Compound & Space group & Case & Method & Remark & Result \\
\hline
GaN & P6$_3$mc & ordered alloy with indium at a site fraction x = 1/6 on the gallium sublattice, wurtzite structure, neutral Ga5InN6 cell of symmetry P31m, in tension along [0001], other stresses relaxed & r2SCAN meta-GGA & - & true tensile stress (at 1% tensile strain) 3.24 GPa; true tensile stress (at 2.5% tensile strain) 7.98 GPa; true tensile stress (at 5% tensile strain) 15.6 GPa; true tensile stress (at 7.5% tensile strain) 22.5 GPa; true tensile stress (at 10% tensile strain) 28.0 GPa; true tensile stress (at 12.5% tensile strain) 30.8 GPa \\
HCOOH(ads) → HCO(ads) + OH(ads) on Cl-covered Mo(110), initial Cl coverage 5.3 atoms nm⁻² & - & 1.12 nm² cell & rev-vdW-DF2 & this method missed its lab check on clean surfaces' barriers; the layer rearranges into a higher form than its reference, and a lower one may exist; any barrier to entering the layer is left out & energy of the transition state relative to the gas-phase reactant -0.74 eV \\
InN & - & P atom occupying an In lattice site, charge +2, no free-carrier scattering, 1e20 defects/cm³, averaged over directions & PBEsol (partly with r2SCAN force constants) + T-matrix and Boltzmann transport & the same calculation in r2SCAN missed its lab check on dopants that give free carriers; the host's gap nearly or wholly closes in this functional & lattice thermal conductivity at 300 K (with only the defect's mass change) 69.7 W/(m K) \\
amorphous Si$_3$N$_4$ with surface densities of 4.3 NH$_2$ and 4.3 NH per nm² & - & reaction Mo(CO)6 → Mo(CO)5* + CO at a full inhibitor layer of CF3COOH (bound by CF3COOH + NH2* → C2O2F3* + NH3; 3.4 per nm²), less one molecule per cell,, 1.16 nm² cell & r2SCAN+rVV10 & not checked against measurements; its edge-sharing tetrahedra may be unusually reactive; one patch of a glass that a learned potential made; the slab has a lower form & transition-state energy (relative to the separated reactants) 0.73 eV; activation barrier (from the adsorbed state) 1.42 eV; shift of the transition-state energy by the inhibitor (inhibited less uninhibited surface, each at its best site) 0.19 eV; reaction energy (from the separated reactants to the adsorbed products) 0.09 eV; reaction energy (from the separated reactants to the separated products) 0.23 eV \\